DFT results

When a polar tetragonal (P4mm) PbTiO$_{3}$(001) slab between the (001) faces of two short-circuited iron electrodes (17 cation planes thick, ending in PbO, bcc Fe strained to fit the film, abrupt single-domain model, planes counted from the interface that the polarization points away from) is calculated with r²SCAN+rVV10 (remark: not checked against measurements), the mean cation Bader charge in cation plane 7 is 1.43 e, the mean cation Bader charge in cation plane 8 is 2.30 e, the mean cation Bader charge in cation plane 9 is 1.43 e, the mean cation Bader charge in cation plane 10 is 2.30 e, the mean cation Bader charge in cation plane 11 is 1.43 e and the mean cation Bader charge in cation plane 12 is 2.30 e.
When the NbN/Al$_{0.86}$Sc$_{0.14}$N/NbN stack in short circuit ((0001)-oriented wurtzite film, N-terminated (111) electrodes) (8 cation planes thick, ordered alloy with zigzag chains of the rarer cation, rock-salt NbN strained to fit the film, single domain, planes counted from the interface that the polarization points away from) is calculated with r²SCAN+rVV10 (remark: not checked against measurements; an electrode reconstructed; an interface reacted), the mean cation Bader charge in cation plane 7 is 2.32 e and the mean cation Bader charge in cation plane 8 is 2.32 e.
We ran r²SCAN+rVV10 on a shorted capacitor of polar (Pca21) Hf0.5Zr0.5O2 (001) between Pd(110) electrodes (8 cation planes thick, ordered alloy, fcc Pd strained to fit the film, abrupt single-domain model, polarization counted from cubic fluorite, polarized from bottom to top, with one O moved from the film's outermost layer into the electrode at the bottom interface, one per 79 Å², neutral cell, planes counted from the interface that the polarization points away from) (remark: not checked against measurements; an electrode reconstructed; the defect may be spread over several sites) and found that its mean cation Bader charge in cation plane 7 is 2.67 e and its mean cation Bader charge in cation plane 8 is 2.48 e.
When the short-circuited TaN(111)/Pca2_1-Hf$_{0.5}$Zr$_{0.5}$O$_{2}$(001)/TaN(111) heterostructure with each electrode terminated by its Ta plane (8 cation planes thick, ordered alloy, rock-salt TaN strained to fit the film, abrupt single-domain model, polarization counted from cubic fluorite, with 1/2 N added for each outermost cation at its top interface, polarized away from the top interface, planes counted from the interface that the polarization points away from) is calculated with r²SCAN+rVV10 (remark: not checked against measurements; an electrode reconstructed), the mean cation Bader charge in cation plane 7 is 2.66 e and the mean cation Bader charge in cation plane 8 is 2.16 e.
When a shorted capacitor of polar (Pca21) Hf0.5Zr0.5O2 (001) between Ti-ended TiN(111) electrodes (8 cation planes thick, ordered alloy, rock-salt TiN strained to fit the film, abrupt single-domain model, polarization counted from cubic fluorite, polarized from bottom to top, with one O moved from the film's outermost layer into the electrode at the top interface, one per 79 Å², neutral cell, planes counted from the interface that the polarization points away from) is calculated with r²SCAN+rVV10 (remark: not checked against measurements; an electrode reconstructed; the defect may be spread over several sites; the film became distorted at an interface), the mean cation Bader charge in cation plane 7 is 2.39 e and the mean cation Bader charge in cation plane 8 is 2.03 e.
When a shorted capacitor of polar (Pca21) Hf0.5Zr0.5O2 (001) between ZrN(001) electrodes (8 cation planes thick, ordered alloy, rock-salt ZrN strained to fit the film, abrupt single-domain model, polarization counted from cubic fluorite, planes counted from the interface that the polarization points away from) is calculated with r²SCAN+rVV10 (remark: not checked against measurements), the mean cation Bader charge in cation plane 7 is 2.66 e and the mean cation Bader charge in cation plane 8 is 2.38 e.
When the TiN/Al$_{0.67}$Sc$_{0.33}$N/TiN stack in short circuit ((0001)-oriented wurtzite film, Ti-terminated (111) electrodes) (8 cation planes thick, ordered alloy with zigzag chains of the rarer cation, rock-salt TiN strained to fit the film, single domain, with 1/3 F added for each outermost cation at its top interface, polarized toward the top interface, planes counted from the interface that the polarization points away from) is calculated with r²SCAN+rVV10 (remark: not checked against measurements; the electrode is strained by up to 5.6%), the mean cation Bader charge in cation plane 7 is 2.23 e and the mean cation Bader charge in cation plane 8 is 1.99 e.